DFT results

## triclinic CuWO4 (100) surface, film 4.6 angstroms in thickness
SevenNet-l3i5 (machine-learned potential) results
remark: not the ground state
surface energy γ: 2.12 J/m²

## cubic ytterbium boride (YbB6) (space group Pm-3m), (110) facet, film 8.7 angstroms in thickness
DFT (PBEsol) results
surface energy γ: 3.26 J/m²

## TaNb4Ru5 (space group P4/m), (101) surface, 11.2 Å film
PET-OMAD-S (machine-learned potential) results
surface energy γ: 2.51 J/m²

## orthorhombic vanadium cobalt nickel silicide (VCoNi2Si5) (space group Imm2), (100) facet, film 7.6 angstroms in thickness
vdW-DF3-opt2 results
remark: doubtful: it includes the strain energy of another functional's geometry
surface energy γ: 1.84 J/m²